| Crystal | Functional | Length of the newly formed Pt–Br bond in the first product [Å] | MBO of the newly formed Pt–Br bond in product 1 | Pt Hirshfeld charge (first product) [e] | Length of the new hydrogen–fluorine bond in the second reaction product [Å] | MBO(H–F) for the new bond in the second product |
|---|---|---|---|---|---|---|
| gas-phase reaction PtF6 + HBr → PtBrF5 + HF | ωB97X-D3(BJ) | 2.44 | 0.63 | 0.84 | 0.93 | 0.97 |